DFT results

[LDA on r2SCAN geometries] GaP [F-43m], slip by 1/6[11-2] on (111), in the glide set, with 2×10²⁰ free electrons per cm³ (remark: not checked against measurements): unstable stacking fault energy (relaxed only along the normal) = 1471 mJ/m², fault energy after the whole slip (relaxed only along the normal) = 38.9 mJ/m²
[PBEsol on r2SCAN geometries] Ir3Ta [Pm-3m], slip by 1/2[110] on (001), between atomic planes 1.95 Å apart (remark: not checked against measurements): unstable stacking fault energy (relaxed only along the normal) = 2072 mJ/m², fault energy after the whole slip (relaxed only along the normal) = 636 mJ/m²
[r2SCAN] indium monophosphide [F-43m], 1/2[1-10](111) slip, in the shuffle set, with 2×10²⁰ free holes per cm³ (remark: not checked against measurements): unstable stacking fault energy (relaxed only along the normal) = 1012 mJ/m², fraction of the slip at the energy's maximum (relaxed only along the normal) = 0.5, greatest restoring stress (relaxed only along the normal) = 8.15 GPa
[HSE06 on r2SCAN geometries] gallium mononitride [P63mc], 1/3[-12-10](10-10) slip, between atomic planes 1.84 Å apart, with 2×10²⁰ free electrons per cm³ (remark: not checked against measurements): unstable stacking fault energy (relaxed only along the normal) = 2576 mJ/m²
[PBEsol on r2SCAN geometries] carborundum [F-43m], 1/2[1-10](111) slip, in the shuffle set, under 2% tensile biaxial strain in the plane (remark: not checked against measurements): unstable stacking fault energy (relaxed only along the normal) = 3776 mJ/m²
[r2SCAN] gallium(III) antimonide [F-43m], 1/6[11-2](111) slip, in the glide set (remark: not checked against measurements): unstable stacking fault energy (relaxed only along the normal) = 1115 mJ/m², fraction of the slip at the energy's maximum (relaxed only along the normal) = 0.5, greatest restoring stress (relaxed only along the normal) = 14.99 GPa, fault energy after the whole slip (relaxed only along the normal) = 52.6 mJ/m²
[HSE06 on r2SCAN geometries] Si [Fd-3m], slip by 1/2[1-10] on (111), in the shuffle set, under 2% tensile biaxial strain in the plane (remark: not checked against measurements; the cell has little or no gap): unstable stacking fault energy (also relaxed sideways) = 1911 mJ/m²
[PBEsol on r2SCAN geometries] elemental ruthenium [P63/mmc], 1/3[-12-10](10-10) slip, under 2% tensile biaxial strain in the plane (remark: not checked against measurements): unstable stacking fault energy (also relaxed sideways) = 1266 mJ/m²
[LDA on r2SCAN geometries] boron monophosphide [F-43m], 1/6[11-2](111) slip, in the glide set, beside an intrinsic fault, as in twinning (remark: not checked against measurements): unstable stacking fault energy (relaxed only along the normal, relative to the perfect crystal) = 2863 mJ/m², fault energy after the whole slip (relaxed only along the normal, relative to the perfect crystal) = 7.3 mJ/m²
[HSE06 on r2SCAN geometries] cadmium(II) telluride [F-43m], 1/2[1-10](111) slip, in the shuffle set, with 2×10²⁰ free electrons per cm³ (remark: not checked against measurements): unstable stacking fault energy (also relaxed sideways) = 430 mJ/m²
[LDA on r2SCAN geometries] GaAs [F-43m], slip by 1/2[1-10] on (111), in the shuffle set, under 2% tensile biaxial strain in the plane (remark: not checked against measurements): unstable stacking fault energy (relaxed only along the normal) = 1233 mJ/m²
[LDA on r2SCAN geometries] CuPd [Pm-3m], slip by 1/2[11-1] on (112) (remark: not checked against measurements): unstable stacking fault energy (relaxed only along the normal) = 557 mJ/m², fault energy after the whole slip (relaxed only along the normal) = 214 mJ/m²
[LDA on r2SCAN geometries] scandium trialuminide [Pm-3m], 1/2[1-10](111) slip, between atomic planes 2.38 Å apart, under 2% compressive biaxial strain in the plane (remark: not checked against measurements): unstable stacking fault energy (also relaxed sideways) = 749 mJ/m²
[r2SCAN] InAs [F-43m], slip by 1/6[11-2] on (111), in the glide set, with 10×10²⁰ free electrons per cm³ (remark: not checked against measurements): unstable stacking fault energy (relaxed only along the normal) = 1026 mJ/m², fraction of the slip at the energy's maximum (relaxed only along the normal) = 0.5, greatest restoring stress (relaxed only along the normal) = 13.27 GPa, fault energy after the whole slip (relaxed only along the normal) = 40.0 mJ/m²
[LDA on r2SCAN geometries] cobalt monoaluminide [Pm-3m], 1/2[1-11](110) slip, under 2% tensile biaxial strain in the plane (remark: not checked against measurements; the energy rises all the way to the end): unstable stacking fault energy (also relaxed sideways) = 1459 mJ/m²
[r2SCAN] Cd [P63/mmc], slip by 1/3[-12-10] on (10-11) (remark: not checked against measurements): unstable stacking fault energy (also relaxed sideways) = 276 mJ/m², fraction of the slip at the energy's maximum (also relaxed sideways) = 0.5
[r2SCAN] GaRu [Pm-3m], 1/2[11-1](112) slip (remark: not checked against measurements): unstable stacking fault energy (relaxed only along the normal) = 928 mJ/m², fraction of the slip at the energy's maximum (relaxed only along the normal) = 0.98, greatest restoring stress (relaxed only along the normal) = 12.65 GPa, fault energy after the whole slip (relaxed only along the normal) = 926 mJ/m²
[r2SCAN] zinc telluride [F-43m], 1/2[1-10](111) slip, in the shuffle set, with 10×10²⁰ free electrons per cm³ (remark: not checked against measurements): unstable stacking fault energy (also relaxed sideways) = 404 mJ/m², fraction of the slip at the energy's maximum (also relaxed sideways) = 0.5
[RPBE on r2SCAN geometries] titanium [P63/mmc], 1/3[2-1-10](0001) slip (remark: not checked against measurements): unstable stacking fault energy (relaxed only along the normal) = 470 mJ/m²
[r2SCAN] CuAl2 [I4/mcm], slip by [001] on (110), between atomic planes 1.35 Å apart (remark: not checked against measurements): unstable stacking fault energy (relaxed only along the normal) = 649 mJ/m², fraction of the slip at the energy's maximum (relaxed only along the normal) = 0.33, greatest restoring stress (relaxed only along the normal) = 6.19 GPa
[r2SCAN] vanadium aluminium carbide [P63/mmc], 1/3[11-20](0001) slip, between atomic planes 2.16 Å apart (remark: not checked against measurements; this method probably overstates the magnetism): unstable stacking fault energy (relaxed only along the normal) = 1783 mJ/m², fraction of the slip at the energy's maximum (relaxed only along the normal) = 0.5, greatest restoring stress (relaxed only along the normal) = 19.66 GPa
[RPBE on r2SCAN geometries] TaAl3 [I4/mmm], slip by 1/2[11-1] on (112), between atomic planes 2.29 Å apart (remark: not checked against measurements): unstable stacking fault energy (relaxed only along the normal) = 1634 mJ/m²
[LDA on r2SCAN geometries] Ir [Fm-3m], slip by 1/2[110] on (001) (remark: not checked against measurements): unstable stacking fault energy (relaxed only along the normal) = 1263 mJ/m²
[LDA on r2SCAN geometries] Zn [P63/mmc], slip by 1/3[-1-123] on (11-22) (remark: not checked against measurements): unstable stacking fault energy (also relaxed sideways) = 545 mJ/m²